Task: estimate the HSE06 ΔSCF on r2SCAN+rVV10 geometries result for a Si atom (bonded to F and 3 C) of intact adsorbed SiMe3F on OH-terminated amorphous HfO2 (6.7 OH nm⁻²) (at a coverage of 0.84/nm²) (remark: not checked against measurements; one small patch, and a learned potential made the glass).
Answer: core-level Si 2p3/2 binding-energy shift (relative to Si bonded to F and 3 C in gaseous SiMe3F) -0.43 eV